Crystal	Theory	Remark	Result
F-43m BAs(110) covered by P6₃/mmc ZrNi₃(10-11)	r²SCAN+rVV10 with HSE06 band edges	this method failed a lab check: a barrier's change between two metals on one substrate	n-SBH 1.28 eV; p-SBH 0.473 eV
Lu₃Si₅/GaAs(001) Schottky junction	r²SCAN with HSE06 band edges	this method failed a lab check: a barrier's change between two contacts on one III–V crystal; this method failed a lab check: a barrier's change between two nitrides or other such compounds on Si or Ge	n-SBH 0.539 eV; p-SBH 0.687 eV
Ia-3d Y₃Al₅O₁₂(100) covered by P2₁/m ZrTe₃(001)	r²SCAN+rVV10 with HSE06 band edges	this method failed a lab check: a barrier's change between two metals on one substrate	n-SBH 3.02 eV; p-SBH 3.23 eV
Pd(111) deposited on rock salt-type BaO(110)	r²SCAN+rVV10 with HSE06 band edges	-	n-SBH 1.46 eV